We ran r2SCAN+rVV10 on Bi$_{2}$ZnF$_{12}$ in P-1 and found that its phonon free energy at 50 K is 49 meV/atom, its phonon free energy at 100 K is 46 meV/atom, its phonon free energy at 200 K is 32 meV/atom, its phonon free energy at 298 K is 8 meV/atom, its phonon free energy at 600 K is -104 meV/atom and its phonon free energy at 1000 K is -309 meV/atom.
When Ba2CaB6O12 in R-3c is calculated with DFT (r2SCAN), the phonon free energy at 50 K is 106 meV/atom, the phonon free energy at 100 K is 105 meV/atom, the phonon free energy at 200 K is 96 meV/atom, the phonon free energy at 298 K is 81 meV/atom, the phonon free energy at 600 K is 7 meV/atom and the phonon free energy at 1000 K is -141 meV/atom.